PET-OMat-S (machine-learned potential) gives Al1 In1 Sb2 (R3m, #160) (+2.25% shear deformation between [11-20] and [0001]) (remark: without LO-TO splitting) a top optical phonon of 295 cm⁻¹. RPBE+U predicts that hafnium germanate (I-4m2, #119) has a mean electron mass of 0.53 electron masses. DFT (LDA) predicts that MgSnS2 (P4mm) has a lowest optical phonon at the zone centre (negative if imaginary) of 55.73 cm⁻¹. MACE-MPA-0+D3(BJ) (machine-learned potential) gives Ge1 O6 Zr2 (C222, #21) a lowest optical phonon at the zone centre (negative if imaginary) of -59.95 cm⁻¹.